Q: What does rev-vdW-DF2//r²SCAN+rVV10 give for the reaction SiH2(g) + H* → SiH3* (insertion in a surface bond) at a surface Si atom on Si(110):H (slab model with a 1.25 nm² lateral cell) (remark: not checked against measurements; a structure isn't fully relaxed)?
A: The E<sub>ads</sub> before reaction (negative = bound) is -1.08 eV and the reaction energy relative to the separated reactants is -2.65 eV.

Task: estimate the r²SCAN+rVV10 result for the reaction SiH2Cl2(g) → SiHCl2* + H* (dissociative adsorption; SiHCl2 goes to the Ge atom and H to the Si atom) at neighbouring atoms of two dimers in one row (bare Si and bare Ge) on clean Si(001) 2×1 (slab model with a 2.36 nm² lateral cell) (remark: not checked against measurements).
Answer: E<sub>ads</sub> before reaction (negative = bound) -0.45 eV

Task: estimate the HSE06-D3(BJ)//r²SCAN+rVV10 with a ωB97M-V cluster correction result for the etch step (*Ge)2GeF2 + HCl(g) → (*Ge)GeClF2 + *GeH (HCl breaking the Ge-Ge back bond; once the site has reacted with 1 HF) on Ge(100)-(2×1):H with one H per dimer atom (simulation box with 1.28 nm² in-plane area) (remark: not checked against measurements).
Answer: adsorption energy E<sub>ads</sub> before reaction (negative = exothermic) -0.28 eV and reaction energy from separated reactants to product -0.21 eV

Task: estimate the HSE06-D3(BJ)//r²SCAN+rVV10 result for the etch step (*NH)2(*O)SiF + HCl(g) → (*NH)2SiClF + *OH (HCl breaking the Si-O back bond; NH in place of two of the site's O neighbours) on α-cristobalite SiO<sub>2</sub>(101) at a single-silanol coverage of 4.9 groups/nm² (simulation box with 1.63 nm² in-plane area) (remark: not checked against measurements).
Answer: adsorption energy E<sub>ads</sub> before reaction (negative = exothermic) -0.50 eV, reaction energy from separated reactants to product 0.42 eV and ΔE<sub>r</sub> for the best of the sites examined (separated reactants to product) 0.34 eV

Q: What does HSE06-D3(BJ)//r²SCAN+rVV10 give for the reaction O-H* + SiH2(NEt2)2 → O-SiH2(NEt2)* + HNEt2 (first ligand exchange) on monoclinic HfO<sub>2</sub>(-111) ALD starting surface with 2.3 terminal hydroxyls and 2.3 bridging hydroxyls (OH) per nm² (slab model with a 1.31 nm² lateral cell) (remark: not checked against measurements; the reference surface relaxed to a lower form)?
A: The E<sub>ads</sub> before reaction (negative = bound) is -1.52 eV, the reaction energy ΔE, separated reactants → separated products is -0.40 eV and the ΔE<sub>rxn</sub> from the separated reactants to the separated products, at the most favourable site found is -1.71 eV.

Task: estimate the rev-vdW-DF2//r²SCAN+rVV10 result for the ligand transfer F* + HCOOH → HCOO* + HF, which hands HCOO to a top Zn atom (originally bonded to 4 F and 1 O) on F-terminated wurtzite ZnO(10-10) with 11.9 F/nm² (periodic surface cell, 1.34 nm² in area) (remark: not checked against measurements; the surface is metastable, as it has a lower form).
Answer: E<sub>ads</sub> before reaction (negative = bound) -0.92 eV, overall reaction energy, separated reactants to separated products -0.10 eV, ΔE from separated reactants to adsorbed products, prior to desorption -0.45 eV and energy to desorb the gaseous product 0.35 eV

Task: estimate the HSE06-D3(BJ)//r²SCAN+rVV10 result for the etch step NF3(g) → 3 F (each on 1 Si) + N (on 1 N), with the surface's Si-N parted (NF3 breaking its N-F bond) on β-Si<sub>3</sub>N<sub>4</sub>(0001) (clean surface) (simulation box with 1.50 nm² in-plane area) (remark: not checked against measurements; the surface is metastable, as it has a lower form).
Answer: adsorption energy E<sub>ads</sub> before reaction (negative = exothermic) -0.58 eV and reaction energy from separated reactants to product -13.08 eV